DFT results

Calculations on hexagonal Nb2ZrN2 (P63/mmc, no. 194) with DFT (PBEsol) yield a bulk modulus of 263 GPa.
Calculations on monoclinic ZrF4 (P21/c, no. 14) with DFT (r2SCAN) yield a bulk modulus of 102 GPa.
With DFT (r2SCAN), we obtain for orthorhombic GeVO4 (Cmmm, no. 65) a bulk modulus of 262 GPa.
Calculations on Ca7La2Y2O9 (I4/mmm) with DFT (r2SCAN) yield a bulk modulus of 85 GPa.
Calculations on orthorhombic Fe2Ba2O5 (Ama2, no. 40) with DFT (r2SCAN) yield a bulk modulus of 98 GPa.
With r²SCAN+U, we obtain for Cs2NiFeO4 (P21) a bulk modulus of 57 GPa.
With r²SCAN+rVV10, we obtain for SiS (Pmna) a bulk modulus of 33 GPa.
Calculations on AlPO4 (Imma) with DFT (r2SCAN) yield a bulk modulus of 183 GPa. As measured, AlPO4 (berlinite, P3121) has a bulk modulus of 29.3 GPa (298 K, adiabatic, constant electric field).